First-principles data

| formula | case | functional | remark | energy relative to the start at s = 2.01 Å [meV per 5-atom cell] | energy relative to the start at s = 2.3 Å [meV per 5-atom cell] | energy relative to the start at s = 2.55 Å [meV per 5-atom cell] |
|---|---|---|---|---|---|---|
| 1L α-In2Se3 | at +2% biaxial strain, uniform polarization reversal at fixed lattice, starting with the fourfold metal below and sixfold above, s is the path length over all atoms | r2SCAN+rVV10 | not checked against measurements | 58.7 | 60.0 | 60.6 |